- reaction Al(EtCp)(CH3)2* → Al(EtCp)(CH3)* + CH3* on Al-terminated NiAl(100): RPBE//rev-vdW-DF2 (remark: an adsorbate's ring lies on the surface, and has nearly left its metal) forward barrier Ea,fwd, referenced to the adsorbed reactant 0.50 eV
- cyclo[CH(O)CHCHCHCHCH]* → cyclo[CCHCHCH(O)CHCH]* + H* on Ir(100): RPBE//rev-vdW-DF2 forward barrier Ea,fwd, referenced to the adsorbed reactant 0.64 eV
- bond cleavage in adsorbed SiClF yielding SiF* + Cl* on the Mo/Si termination of tetragonal MoSi₂(110): r2SCAN+rVV10//rev-vdW-DF2 (remark: the same calculation in rev-vdW-DF2 missed its lab check) forward barrier Ea,fwd, referenced to the adsorbed reactant 0.20 eV
- dissociation of adsorbed Cp2MoH2 into adsorbed CpMoH2 and Cp on the Mo(110) surface bearing 11.4 H per square nanometre, 1.75 nm² cell: RPBE//rev-vdW-DF2 (remark: an adsorbate's ring lies on the surface, and has nearly left its metal; an adsorbed state may be short-lived) forward barrier Ea,fwd, referenced to the adsorbed reactant 0.17 eV
- splitting of CoH(PF₃)₄* into CoH(PF₃)₃* + PF₃* on the mixed cobalt/silicon-terminated CoSi₂(110) surface: RPBE//rev-vdW-DF2 (remark: the reactant is unbound in this method, so this means little) forward barrier Ea,fwd, referenced to the adsorbed reactant 1.74 eV
- splitting of Hf(NH₃)Br₃* into HfBr₃* + NH₃* on the mixed hafnium/nitrogen-terminated HfN(100) surface: RPBE//rev-vdW-DF2 forward barrier Ea,fwd, referenced to the adsorbed reactant 0.81 eV
- the reaction Rh(CH2CHCH2)(CO)2* → Rh(CH2CHCH)(CO)2* + H* on Rh(111) precovered with 7.9 CO per nm², 1.01 nm² cell: optB88-vdW//rev-vdW-DF2 (remark: the same calculation in rev-vdW-DF2 missed its lab check on clean surfaces' barriers; the barrier may be too high, as the path starts above the reactants' lowest state; the layer rearranges into a higher form than its reference, and a lower one may exist) forward barrier Ea,fwd, referenced to the adsorbed reactant 1.16 eV, transition-state energy relative to the gas-phase reactant -1.05 eV, transition-state destabilisation relative to the clean surface, both energies referenced to the gas (positive = less stable) 1.31 eV
- Si₂H₆(ad) → 2 SiH₃(ad) on Si-terminated NiSi₂(111), precovered with 15.6 Ni per nm², 1.15 nm² cell: r2SCAN+rVV10//rev-vdW-DF2 (remark: the same calculation in rev-vdW-DF2 missed its lab check on clean surfaces' barriers; the surface itself rearranges; an adsorbate has partly split) forward barrier Ea,fwd, referenced to the adsorbed reactant 0.40 eV
- cleavage of Al(CH₃)₂Cl* into Al(CH₃)₂* + Cl* on an Al₃Ti(110) slab terminated by Al and pre-covered by 3.6 N(CH₃)₂ per nm², 1.4 nm² cell: RPBE//rev-vdW-DF2 (remark: an adsorbed state may be short-lived; the layer rearranges into a higher form than its reference, and a lower one may exist; the reactant is unbound in this method, so this means little) forward barrier Ea,fwd, referenced to the adsorbed reactant 0.91 eV
- reaction Si₂H₆* → 2 SiH₃* on Co/Si-terminated CoSi(100) precovered with 4.3 PF₃ per nm², 1.17 nm² cell: RPBE//rev-vdW-DF2 (remark: the barrier may be too high, as the path starts above the reactants' lowest state; a lower path, on which other bonds change too, may exist) forward barrier Ea,fwd, referenced to the adsorbed reactant 2.53 eV, activation barrier for the back reaction starting from separately adsorbed products 2.74 eV, transition-state energy relative to the gas-phase reactant 2.56 eV, transition-state destabilisation relative to the clean surface, both energies referenced to the gas (positive = less stable) 3.28 eV
- elementary step Si₃H₈* ⟶ SiH₃SiH₂* + SiH₃* on Mo₃Si(110) (Si termination) precovered with 3.7 N(CH₃)₂/nm², 1.35 nm² cell: rev-vdW-DF2 (remark: this method missed its lab check on clean surfaces' barriers; the layer rearranges into a higher form than its reference, and a lower one may exist; an adsorbate has partly split; the search may have missed a lower arrangement of the layer) forward barrier Ea,fwd, referenced to the adsorbed reactant 0.31 eV, activation barrier for the back reaction starting from separately adsorbed products 1.07 eV
- the reaction Si2Cl6* → 2 SiCl3* on Si-terminated C54-TiSi2(111) precovered with 8.8 CH3 per nm², 1.36 nm² cell: optB88-vdW//rev-vdW-DF2 (remark: the same calculation in rev-vdW-DF2 missed its lab check on clean surfaces' barriers; the surface itself rearranges; the layer rearranges into a higher form than its reference, and a lower one may exist; may include a further rebuilding of the surface; only an estimate, as no saddle converged) forward barrier Ea,fwd, referenced to the adsorbed reactant 4.80 eV, transition-state energy relative to the gas-phase reactant 4.19 eV
- reaction Ru(acac)2(CO)2* → Ru(acac)2(CO)* + CO* on Al-terminated RuAl(100) precovered with 2.5 CH3 per nm², 1.61 nm² cell, acac: acetylacetonate: rev-vdW-DF2 (remark: this method missed its lab check on clean surfaces' barriers) forward barrier Ea,fwd, referenced to the adsorbed reactant 0.87 eV
- reaction ScCp2Cl* → Sc(cyclo[CCHCHCHCH])CpCl* + H* on Al/Sc-terminated Al3Sc(111) precovered with 2.5 (Cp) per nm², 2.03 nm² cell: rev-vdW-DF2 (remark: this method missed its lab check on clean surfaces' barriers; an adsorbed state may be short-lived; the surface itself rearranges) forward barrier Ea,fwd, referenced to the adsorbed reactant 1.19 eV
- reaction Ti(CH3)2(Cp)* → Ti(CH3)2* + (Cp)* on Si/Ti-terminated Ti5Si3(0001): r2SCAN+rVV10//rev-vdW-DF2 (remark: the same calculation in rev-vdW-DF2 missed its lab check; run without spin, with rev-vdW-DF2's change with spin added; the program warned about an electronic state; the saddle has no imaginary mode on a rigid slab; the barrier may be far too high, as the path may not begin at the reactant's lowest pose; an earlier saddle may be higher) forward barrier Ea,fwd, referenced to the adsorbed reactant 0.65 eV
- the reaction Ru(dmpd)2* → Ru(dmpd)* + dmpd* on Ru(10-15) precovered with 5.9 NH per nm², 1.69 nm² cell, dmpd: 2,4-dimethylpentadienyl: rev-vdW-DF2 (remark: this method missed its lab check on clean surfaces' barriers; the layer rearranges into a higher form than its reference, and a lower one may exist; the search may have missed a lower arrangement of the layer; DFT didn't follow the whole path) forward barrier Ea,fwd, referenced to the adsorbed reactant 0.22 eV, transition-state energy relative to the gas-phase reactant -1.52 eV
- reaction CH2C* → CH2* + C* on Al-terminated D023-ZrAl3(110): r2SCAN+rVV10//rev-vdW-DF2 (remark: the same calculation in rev-vdW-DF2 missed its lab check) forward barrier Ea,fwd, referenced to the adsorbed reactant 1.64 eV
- H loss from adsorbed H₂O to give OH* and H* on the Al/Rh termination of RhAl(110) after preadsorption of 3.0 AlCl/nm², 1.01 nm² cell: RPBE//rev-vdW-DF2 (remark: the search may have missed a lower arrangement of the layer) forward barrier Ea,fwd, referenced to the adsorbed reactant 0.74 eV, activation barrier for the back reaction starting from separately adsorbed products 0.95 eV, transition-state destabilisation relative to the clean surface, both energies referenced to the gas (positive = less stable) 0.07 eV
- reaction SiH3Cl* → SiH3* + Cl* on Si-terminated MnP-type RhSi(011) (axes b < a < c) precovered with 4.4 PF3 per nm², 1.58 nm² cell: optB88-vdW//rev-vdW-DF2 (remark: the same calculation in rev-vdW-DF2 missed its lab check on clean surfaces' barriers; an adsorbed state may be short-lived) forward barrier Ea,fwd, referenced to the adsorbed reactant 1.41 eV
- adsorbed PCH₃ → adsorbed CH₃ + adsorbed P on θ-CuAl₂(101) with Al/Cu termination: RPBE//rev-vdW-DF2 forward barrier Ea,fwd, referenced to the adsorbed reactant 1.26 eV
- SiBrI₃_ads → SiBrI₂_ads + I_ads on silicon-terminated Mo₅Si₃(110): optB88-vdW//rev-vdW-DF2 (remark: the same calculation in rev-vdW-DF2 missed its lab check; the barrier may be too low, as DFT didn't follow the whole path) forward barrier Ea,fwd, referenced to the adsorbed reactant 0.28 eV, transition-state energy relative to the gas-phase reactant -2.28 eV
- the reaction SiIN(CH3)2* → N(CH3)2* + SiI* on Si-terminated HfSi(210) (axes b < c < a): rev-vdW-DF2 (remark: this method missed its lab check) forward barrier Ea,fwd, referenced to the adsorbed reactant 0.85 eV
- reaction Al(CH3CH(CH2)CH3)(Cp)* → Al(Cp)* + CH3CH(CH2)CH3* on Al/Cu-terminated η2-CuAl(001) (axes b < c < a): r2SCAN+rVV10//rev-vdW-DF2 (remark: the same calculation in rev-vdW-DF2 missed its lab check) forward barrier Ea,fwd, referenced to the adsorbed reactant 0.37 eV
- cyclo[CH(SiI₃)CHCHCHCH]* → (Cp)* + SiI₃* on the Ni/Si-terminated NiSi(010) surface (axes b < a < c): r2SCAN+rVV10//rev-vdW-DF2 (remark: the same calculation in rev-vdW-DF2 missed its lab check) forward barrier Ea,fwd, referenced to the adsorbed reactant 1.22 eV, transition-state energy relative to the gas-phase reactant -1.76 eV
- elementary step SiHBr* → SiBr* + H* on the Si-terminated ZrSi₂(021) surface, axes c < a < b: optB88-vdW//rev-vdW-DF2 (remark: the same calculation in rev-vdW-DF2 missed its lab check) forward barrier Ea,fwd, referenced to the adsorbed reactant 0.35 eV
- dissociation of adsorbed CH₃CH₂O into adsorbed CH₃CHO and H on Pt(111): rev-vdW-DF2 (remark: this method missed its lab check) forward barrier Ea,fwd, referenced to the adsorbed reactant 0.18 eV